trigonal Cd₂MgSTe₂ [P3m1]; HSE06; electron effective mass m*: 0.16 mₑ
cubic GaAuYLi [F4̄3m]; r2SCAN; electron effective mass m*: 0.58 mₑ
orthorhombic lanthanum lutetium oxide [Pmn2₁]; MVS; electron effective mass m*: 0.70 mₑ
K2PdSe2 [Cmc21]; r2SCAN; electron effective mass m*: 0.66 mₑ
GaAlSe2 [Pnma]; LDA; electron effective mass m*: 0.40 mₑ
monoclinic PbSn₂S₂I₂ [C2/m]; r2SCAN (remark: doubtful); electron effective mass m*: 0.41 mₑ
monoclinic barium metatantalate [C2/m]; mTASK; electron effective mass m*: 1.08 mₑ
triclinic HgCd₅S₄Te₂ [P1]; PBEsol (remark: doubtful: the gap is so narrow that the bands may be inverted); electron effective mass m*: 0.05 mₑ
rhombohedral ordered In₀.₄Ga₀.₆P₀.₈Sb₀.₂ [R3m]; HSE06; electron effective mass m*: 0.09 mₑ
CaAl2SnO6 [R3]; PBEsol; electron effective mass m*: 0.38 mₑ
tetragonal ordered Cd₀.₅Zn₀.₅Se₀.₂₅Te₀.₇₅ [P4̄m2]; BEEF-vdW; electron effective mass m*: 0.06 mₑ
ScInAlN3 [P3m1]; WC; electron effective mass m*: 0.53 mₑ
cubic Ni₄LuY₃Sb₄ [P4̄3m]; r2SCAN; electron effective mass m*: 0.74 mₑ
rhombohedral AuRb₂I [R3̄m]; BLYP; electron effective mass m*: 0.40 mₑ
monoclinic Bi₂S₂Te [C2/m]; PBEsol; electron effective mass m*: 0.17 mₑ
orthorhombic BiAuLiCs [Ama2]; GAM (remark: doubtful: the gap is so narrow that the bands may be inverted); electron effective mass m*: 0.32 mₑ
tetragonal GaLi₂LuS₄ [I4̄]; PBEsol; electron effective mass m*: 0.67 mₑ
rhombohedral InCsO₂ [R3̄m]; PBEsol; electron effective mass m*: 0.28 mₑ
Al5As3Se3 [Pmm2]; HLE16; electron effective mass m*: 0.22 mₑ
tetragonal In₃Os [P4₂/mnm]; HISS; electron effective mass m*: 0.49 mₑ
monoclinic HfCd₃Mg₃O₈ [C2/m]; r2SCAN; electron effective mass m*: 0.28 mₑ
CuAgCdSiSe2Te2 [P1]; mBJ; electron effective mass m*: 0.16 mₑ
trigonal Zn₂BaP₂ [P3̄m1], same cell size and shape as SrZn₂P₂; PBEsol+SOC (remark: doubtful); electron effective mass m*: 0.32 mₑ
InGaAl4P2As4 [Cm]; HISS+SOC (remark: doubtful); electron effective mass m*: 0.31 mₑ